Simulation summary

ωB97M-V/SMD//B3LYP-D4 predicts that the aqueous cleavage of the Si-Si bond of Si(SiH3)(CH3)(OH)-SiH3 (a cluster model of silicon with carbon) by OH⁻ (3 further explicit waters, etchant at 1 mol/L, associative path) (remark: this method missed its lab check; B3LYP-D4 and ωB97M-V disagree, so the saddle may be misplaced) has a gas-phase ΔEel part of the activation Gibbs energy at 25 °C of 54.5 kJ/mol, a solvation part of ΔG_act (continuum model, T = 25 °C) of 1.4 kJ/mol, a zero-point component ΔE_ZPE of the Gibbs activation energy at 25 °C of -3.3 kJ/mol, a thermal enthalpy part of the Gibbs energy barrier at 25 °C of -1.4 kJ/mol and an entropy term (-TΔS) of the free energy barrier at 25 °C of 1.5 kJ/mol.
ωB97M-V/SMD//B3LYP-D4 gives hydrolytic cleavage of the silicon–oxygen bond of the SiO₂ model compound Si(OH)₂F-OSiH₃ facilitated by aqueous HF (3 further explicit waters, etchant at 1 mol/L, associative path) (remark: this method missed its lab check) a gas-phase ΔEel part of the activation Gibbs energy at 25 °C of 50.4 kJ/mol, a solvation part of ΔG_act (continuum model, T = 25 °C) of -50.7 kJ/mol, a zero-point component ΔE_ZPE of the Gibbs activation energy at 25 °C of 7.9 kJ/mol, a thermal enthalpy part of the Gibbs energy barrier at 25 °C of -4.4 kJ/mol and an entropy term (-TΔS) of the free energy barrier at 25 °C of 64.0 kJ/mol.
ωB97M-V/SMD//B3LYP-D4 predicts that the aqueous cleavage of the Ge-N bond of Ge(OH)3-NHGeH3 (a cluster model of germanium oxynitride) by acid hydrolysis with H3O⁺ (3 further explicit waters, etchant at 1 mol/L, associative path) (remark: this method missed its lab check) has a gas-phase ΔEel part of the activation Gibbs energy at 25 °C of 66.5 kJ/mol, a solvation part of ΔG_act (continuum model, T = 25 °C) of -14.0 kJ/mol, a zero-point component ΔE_ZPE of the Gibbs activation energy at 25 °C of -6.5 kJ/mol, a thermal enthalpy part of the Gibbs energy barrier at 25 °C of -3.2 kJ/mol and an entropy term (-TΔS) of the free energy barrier at 25 °C of 5.3 kJ/mol.
ωB97M-V/SMD//B3LYP-D4 gives the aqueous cleavage of the Si-O bond of Si(OH)F2-OSiH3 (a cluster model of SiO2) by H2F3⁻ (3 further explicit waters, etchant at 1 mol/L, associative path) (remark: this method missed its lab check) a gas-phase ΔEel part of the activation Gibbs energy at 25 °C of 0.7 kJ/mol, a solvation part of ΔG_act (continuum model, T = 25 °C) of 34.9 kJ/mol, a zero-point component ΔE_ZPE of the Gibbs activation energy at 25 °C of -3.9 kJ/mol, a thermal enthalpy part of the Gibbs energy barrier at 25 °C of 1.1 kJ/mol and an entropy term (-TΔS) of the free energy barrier at 25 °C of -5.5 kJ/mol.
ωB97M-V/SMD//B3LYP-D4 predicts that the attack of OH⁻, accompanied by N(CH₃)₄⁺, that cleaves the Si–O bond of Si(OH)₂F-OSiH₃ (a molecular model of SiO₂) in water (3 further explicit waters, etchant at 1 mol/L, its parts already together, associative path) (remark: this method missed its lab check) has a gas-phase ΔEel part of the activation Gibbs energy at 25 °C of 53.0 kJ/mol, a solvation part of ΔG_act (continuum model, T = 25 °C) of 0.7 kJ/mol, a zero-point component ΔE_ZPE of the Gibbs activation energy at 25 °C of -3.8 kJ/mol, a thermal enthalpy part of the Gibbs energy barrier at 25 °C of -4.3 kJ/mol and an entropy term (-TΔS) of the free energy barrier at 25 °C of 7.9 kJ/mol.
ωB97M-V/SMD//B3LYP-D4 gives the aqueous cleavage of the Al-N bond of [Al(OH)3-NH2]⁻ (a cluster model of AlN in an alkali) by water (3 further explicit waters, in pure water, hydrolysis) (remark: this method missed its lab check; the metal has fewer neighbors than in many solids, so may react far more easily than its film; the metal may hold too few waters; ωB97M-V's barriers on metals are below measured ones) a gas-phase ΔEel part of the activation Gibbs energy at 25 °C of 43.0 kJ/mol, a solvation part of ΔG_act (continuum model, T = 25 °C) of -26.2 kJ/mol, a zero-point component ΔE_ZPE of the Gibbs activation energy at 25 °C of -7.4 kJ/mol, a thermal enthalpy part of the Gibbs energy barrier at 25 °C of 2.0 kJ/mol and an entropy term (-TΔS) of the free energy barrier at 25 °C of -5.5 kJ/mol.
ωB97M-V/SMD//B3LYP-D4 gives the aqueous cleavage of the Si-H bond of Si(SiH3)3-H (a cluster model of silicon) by two HF (3 further explicit waters, etchant at 1 mol/L, its parts already together, direct path with no adduct) (remark: this method missed its lab check) a gas-phase ΔEel part of the activation Gibbs energy at 25 °C of 68.4 kJ/mol, a solvation part of ΔG_act (continuum model, T = 25 °C) of -17.6 kJ/mol, a zero-point component ΔE_ZPE of the Gibbs activation energy at 25 °C of -3.9 kJ/mol, a thermal enthalpy part of the Gibbs energy barrier at 25 °C of 0.9 kJ/mol and an entropy term (-TΔS) of the free energy barrier at 25 °C of 53.4 kJ/mol.
ωB97M-V/SMD//B3LYP-D4 predicts that HCl-induced splitting of Ga(OH)₂(H₂O)-OGa(OH)₂(H₂O) (Ga₂O₃ model cluster) at its Ga–O bond under aqueous conditions (3 further explicit waters, etchant at 1 mol/L, its parts already together, a path on which the metal first binds the new group) (remark: this method missed its lab check; the metal has fewer neighbors than in many solids, so may react far more easily than its film; the metal may hold too few waters; ωB97M-V's barriers on metals are below measured ones; forms with a further bridge, which can be much lower, were left out) has a gas-phase ΔEel part of the activation Gibbs energy at 25 °C of 62.7 kJ/mol, a solvation part of ΔG_act (continuum model, T = 25 °C) of -37.8 kJ/mol, a zero-point component ΔE_ZPE of the Gibbs activation energy at 25 °C of -0.4 kJ/mol, a thermal enthalpy part of the Gibbs energy barrier at 25 °C of -2.2 kJ/mol and an entropy term (-TΔS) of the free energy barrier at 25 °C of 4.0 kJ/mol.
ωB97M-V/SMD//B3LYP-D4 predicts that the aqueous cleavage of the Si-O bond of Si(OH)2F-OSiH3 (a cluster model of SiO2) by HF with acetic acid (3 further explicit waters, etchant at 1 mol/L, its parts already together, associative path) (remark: this method missed its lab check) has a gas-phase ΔEel part of the activation Gibbs energy at 25 °C of -20.6 kJ/mol, a solvation part of ΔG_act (continuum model, T = 25 °C) of -8.9 kJ/mol, a zero-point component ΔE_ZPE of the Gibbs activation energy at 25 °C of 11.6 kJ/mol, a thermal enthalpy part of the Gibbs energy barrier at 25 °C of -3.9 kJ/mol and an entropy term (-TΔS) of the free energy barrier at 25 °C of 64.0 kJ/mol.
ωB97M-V/SMD//B3LYP-D4 predicts that the aqueous cleavage of the Si-O bond of Si(OH)2-O in the ring Si(OH)2O(Si(OH)2O) (a cluster model of strained SiO2) by water (3 further explicit waters, in pure water, associative path) (remark: this method missed its lab check) has a gas-phase ΔEel part of the activation Gibbs energy at 25 °C of -2.1 kJ/mol, a solvation part of ΔG_act (continuum model, T = 25 °C) of 19.7 kJ/mol, a zero-point component ΔE_ZPE of the Gibbs activation energy at 25 °C of -3.0 kJ/mol, a thermal enthalpy part of the Gibbs energy barrier at 25 °C of -1.8 kJ/mol and an entropy term (-TΔS) of the free energy barrier at 25 °C of 3.8 kJ/mol.
ωB97M-V/SMD//B3LYP-D4 predicts that aqueous H₂O₂/H₃O⁺ oxidation of the Ge-Si bond in the SiGe model cluster Ge(SiH₃)(OH)₂-SiH₃ (3 further explicit waters, etchant at 1 mol/L, its parts already together, multistep oxidation) (remark: this method missed its lab check; ωB97M-V's barriers for Ge and SiGe are far above those from measured etch rates) has a gas-phase ΔEel part of the activation Gibbs energy at 25 °C of -71.6 kJ/mol, a solvation part of ΔG_act (continuum model, T = 25 °C) of 95.1 kJ/mol, a zero-point component ΔE_ZPE of the Gibbs activation energy at 25 °C of 5.0 kJ/mol, a thermal enthalpy part of the Gibbs energy barrier at 25 °C of -1.0 kJ/mol and an entropy term (-TΔS) of the free energy barrier at 25 °C of 55.5 kJ/mol.
ωB97M-V/SMD//B3LYP-D4 predicts that the aqueous cleavage of the Ge-Si bond of GeH(GeH3)2-SiH3 (a cluster model of SiGe) by OH⁻ (3 further explicit waters, etchant at 1 mol/L, direct path with no adduct) (remark: this method missed its lab check; ωB97M-V's barriers for Ge and SiGe are far above those from measured etch rates) has a gas-phase ΔEel part of the activation Gibbs energy at 25 °C of 11.0 kJ/mol, a solvation part of ΔG_act (continuum model, T = 25 °C) of 63.5 kJ/mol, a zero-point component ΔE_ZPE of the Gibbs activation energy at 25 °C of -3.8 kJ/mol, a thermal enthalpy part of the Gibbs energy barrier at 25 °C of -0.7 kJ/mol and an entropy term (-TΔS) of the free energy barrier at 25 °C of 54.9 kJ/mol.
ωB97M-V/SMD//B3LYP-D4 predicts that the aqueous cleavage of the Si-O bond of Si(CH3)3-OSi(OH)3 (a cluster model of a silylated oxide or low-k film) by water (helped by NH3) (3 further explicit waters, etchant at 1 mol/L, direct path with no adduct) (remark: this method missed its lab check) has a gas-phase ΔEel part of the activation Gibbs energy at 25 °C of 61.3 kJ/mol, a solvation part of ΔG_act (continuum model, T = 25 °C) of -34.4 kJ/mol, a zero-point component ΔE_ZPE of the Gibbs activation energy at 25 °C of 5.4 kJ/mol, a thermal enthalpy part of the Gibbs energy barrier at 25 °C of -2.0 kJ/mol and an entropy term (-TΔS) of the free energy barrier at 25 °C of 59.7 kJ/mol.
ωB97M-V/SMD//B3LYP-D4 predicts that Si–N bond cleavage in Si(NH₂)₃-N(CH₃)₂ (a cluster model of SiCN) by F⁻ in aqueous solution (3 further explicit waters, etchant at 1 mol/L, associative path) (remark: this method missed its lab check; ωB97M-V's Si-N barriers are far below those from measured etch rates) has a gas-phase ΔEel part of the activation Gibbs energy at 25 °C of -38.7 kJ/mol, a solvation part of ΔG_act (continuum model, T = 25 °C) of 32.4 kJ/mol, a zero-point component ΔE_ZPE of the Gibbs activation energy at 25 °C of 15.6 kJ/mol, a thermal enthalpy part of the Gibbs energy barrier at 25 °C of -6.0 kJ/mol and an entropy term (-TΔS) of the free energy barrier at 25 °C of 67.7 kJ/mol.
ωB97M-V/SMD//B3LYP-D4 gives OH⁻ attack on a Si(SiH₃)₂(OH)-GeH₃ cluster representing SiGe with Si–Ge bond rupture in aqueous medium (3 further explicit waters, etchant at 1 mol/L, direct path with no adduct) (remark: this method missed its lab check; ωB97M-V's barriers for Ge and SiGe are far above those from measured etch rates) a gas-phase ΔEel part of the activation Gibbs energy at 25 °C of 48.9 kJ/mol, a solvation part of ΔG_act (continuum model, T = 25 °C) of 6.1 kJ/mol, a zero-point component ΔE_ZPE of the Gibbs activation energy at 25 °C of -4.5 kJ/mol, a thermal enthalpy part of the Gibbs energy barrier at 25 °C of -3.5 kJ/mol and an entropy term (-TΔS) of the free energy barrier at 25 °C of 9.4 kJ/mol.
ωB97M-V/SMD//B3LYP-D4 gives HF₂⁻ attack on a Si(OH)₃-OSi(OH)₃ cluster representing SiO₂ with Si–O bond rupture in aqueous medium (6 further explicit waters, etchant at 1 mol/L, associative path) (remark: this method missed its lab check) a gas-phase ΔEel part of the activation Gibbs energy at 25 °C of -73.5 kJ/mol, a solvation part of ΔG_act (continuum model, T = 25 °C) of 40.4 kJ/mol, a zero-point component ΔE_ZPE of the Gibbs activation energy at 25 °C of 15.2 kJ/mol, a thermal enthalpy part of the Gibbs energy barrier at 25 °C of -5.6 kJ/mol and an entropy term (-TΔS) of the free energy barrier at 25 °C of 68.5 kJ/mol.